First-principles data

r²SCAN+rVV10 predicts that the band of the bend of OH bonded to two Hf (the higher in wavenumber of 2 such; 2 modes per cell) at the reacting site before the step O-H* + ZrCl4 → O-ZrCl3* + HCl on (-111) facet of monoclinic HfO<sub>2</sub> hydroxylated to 2.3 terminal and 2.3 bridging OH sites per nm² (A<sub>cell</sub> = 1.3 nm²) (remark: such values missed their lab check in r2SCAN+rVV10) has a harmonic wavenumber (intensity-weighted mean) of 1083 cm-1 and a harmonic wavenumber with D in place of H of 786 cm-1.
HSE06 on r²SCAN geometries gives an H atom (of a hydroxyl; nearest O at 0.989 and 1.80 Å; its O has Ga at 1.92 Å (which has 5 O), Ga at 1.95 Å (4 O)) at interstitial H (charge +1; as a hydroxyl; nearest metals Ga at 2.4 Å, Ga at 2.4 Å, Ga at 2.4 Å, Ga at 2.5 Å and Ga at 2.9 Å) in amorphous oxide of Ga and Zn in the atomic ratio 5:1 (remark: such values missed their lab check, which had only other elements; a learned potential made the glass) a quadrupole coupling C_Q of ²H of 0.218 MHz and a field-gradient asymmetry η of 0.11.
r²SCAN+rVV10 predicts that the etch step CCl4(g) → CCl3 (near the surface, with no covalent bond to it) + Cl (on 1 Al), with the surface's Al-O formed, where the CCl3 is held as a cation (CCl4 breaking its C-Cl bond) on clean a-Al<sub>2</sub>O<sub>3</sub> surface (1.11 nm² slab model) (remark: one patch of a glass that a learned potential made) has a Cl-C distance at the transition state (a bond that the reaction breaks) of 2.55 Å.
LAK on r²SCAN geometries gives an In atom (bonded to 6 O; to 5 O without the defect; 2.68 Å from the defect) at interstitial H (charge -1; as a hydroxyl; nearest metals In at 2.6 Å, In at 2.7 Å, In at 2.7 Å, In at 2.9 Å and In at 2.9 Å) in amorphous In2O3 (remark: such values missed their lab check, which had only other elements; a learned potential made the glass; metals trap two of the electrons, and in HSE06 such forms are almost never as stable as charge +1; includes a lasting rearrangement of the glass) a quadrupole coupling C_Q of ¹¹⁵In of -205 MHz.
PBEsol at r²SCAN's lattice predicts that N<sub>O</sub>–Si<sub>Ga</sub> in beta-Ga<sub>2</sub>O<sub>3</sub> (charge 0, at a 4-fold site of O and a 4-fold site of Ga, Cs symmetry, local vibrational mode: the highest of 4, shared by the defect's N and Si) (remark: its lab check passed, but had no case like this) has a harmonic wavenumber of 906 cm-1.
transition-state theory on PBEsol gives a lone W ad-atom on Zr(0001) (remark: the same calculation in r2SCAN+rVV10 missed its lab check on barriers; functionals disagree on its spin) a rate per path of hopping in the easiest direction (25 °C) of 620000 s⁻¹, a rate per path of hopping in the easiest direction (100 °C) of 1.2e+07 s⁻¹, a rate per path of hopping in the easiest direction (250 °C) of 3.7e+08 s⁻¹ and a rate per path of hopping in the easiest direction (400 °C) of 2.4e+09 s⁻¹.
r²SCAN+rVV10 predicts that the etch step (*N)2(*NH)SiCl + HF(g) + H2O(g) → (*N)2(*NH)SiF + HCl(g) + H2O(g) (HF replacing Cl, with H2O as the proton's relay) on β-Si<sub>3</sub>N<sub>4</sub>(0001) surface with 6.0 NH<sub>2</sub> groups and 6.0 NH groups per nm² (1.50 nm² slab model) has a zero-point correction to the co-adsorption energy of both molecules before reaction of 0.16 eV.
r²SCAN+rVV10//rev-vdW-DF2 predicts that the reaction Al(CH3)3* → Al(CH3)2* + CH3* on Al-terminated RuAl(100) precovered with 1.9 tmm per nm² (1.07 nm² cell, tmm: trimethylenemethane) (remark: this method puts whole depositions too far uphill) has a reaction energy (each species adsorbed separately) of 0.47 eV.
DD-PBE0 on HSE06 geometries gives a Be<sub>C</sub> center in 4H-SiC (#186) (4H polytype, charge +1, spin 3/2, on the quasi-cubic site of C, about C3v symmetry, nucleus: Si with 4 C at 1.87 to 1.89 Å, 4.79 Å from the atom with the most spin, mean of 6 alike) (remark: this charge is never the stable one; the isotropic part lacks core polarization) an isotropic ²⁹Si hyperfine coupling a of -2.97 MHz and an axial ²⁹Si hyperfine coupling b (A∥ = a + 2b) of -0.94 MHz.
ωB97M-V//ωB97X-D3(BJ) gives the abstraction reaction GeH<sub>4</sub> + NH<sub>2</sub> → GeH<sub>3</sub> + NH<sub>3</sub> in the gas phase a Eckart tunneling factor at the highest transition state (100 °C) of 1.2, a Eckart tunneling factor at the highest transition state (200 °C) of 1.1, a Eckart tunneling factor at the highest transition state (300 °C) of 1.1 and a Eckart tunneling factor at the highest transition state (400 °C) of 1.1.
r²SCAN on r²SCAN+rVV10 geometries predicts that a C atom (bonded to 2 H, N and C) of intact adsorbed (3-aminopropyl)triethoxysilane on pristine molybdenum (110) substrate (adsorbed at a surface density of 0.65 × 10¹⁴ per cm²) has a Bader charge of C (ground state) of 0.40 e, a Bader charge of C (with the core hole, counting its charge) of -0.75 e and an adsorbate's gain of Bader electrons with the core hole (which overstates the charge transfer) of 0.53.
ωB97M-V//r²SCAN+rVV10 gives the reaction Zn(C2H5)2(g) + NH2* → NH(ZnC2H5)* + C2H6(g) (exchange with a surface group; the two bonds swap partners) at a surface Ga atom on otherwise clean GaN(10-10) (a neighbouring N bears H, 1.32 nm² cell) (remark: not checked against measurements; a barrierless path may exist; a higher saddle may lie on the way; the saddle covers only a later part of the step; the saddle covers only part of the step) a reverse barrier (from the adsorbed products) of 0.59 eV.
PW6B95-D3(BJ)//ωB97X-D3(BJ) predicts that the formation of RhH(Me-amd)I(CO) from Rh(Me-amd)(CO) and HI by gas-phase oxidative addition (Me-amd: N,N'-dimethylacetamidinate) (remark: the same calculation in ωB97M-V missed its lab check on transition metals' reaction enthalpies) has a reaction enthalpy at 298 K of -170.0 kJ/mol.
r²SCAN+rVV10 predicts that a 4-layer GaSe slab in the AbbA/BccB/CbbC/BaaB stacking order (stacking notation starts at the bottom, capitals mark anions) (remark: not checked against measurements) has a mean electrostatic potential at layer 2's atoms minus layer 1's (from the bottom) of -10.9 mV, an electron transfer upward from layer 1 to layer 2 of 0.60 ×10¹² cm⁻², a mean electrostatic potential at layer 3's atoms minus layer 2's (from the bottom) of 0.8 mV, an electron transfer upward from layer 2 to layer 3 of -0.04 ×10¹² cm⁻², a mean electrostatic potential at layer 4's atoms minus layer 3's (from the bottom) of -25.4 mV and an electron transfer upward from layer 3 to layer 4 of 0.71 ×10¹² cm⁻².
optB88-vdW//rev-vdW-DF2 predicts that CH3CH2CH2CH3 adsorbed on Ir(100) (remark: the same calculation in rev-vdW-DF2 missed its lab check) has an adsorption energy (negative if bound) of -0.65 eV and a formation energy (against CH4(g) and H2(g)) of 1.31 eV.
ωB97M-V//ωB97X-D3(BJ) gives the gas-phase ion-pair formation e⁻ + Ru(NH2)(hfac)(CO)2 → Ru(hfac)(CO)2⁺ + NH2⁻ + e⁻ (hfac: hexafluoroacetylacetonato) (remark: not checked against measurements) a thermochemical threshold energy at 0 K of 9.82 eV.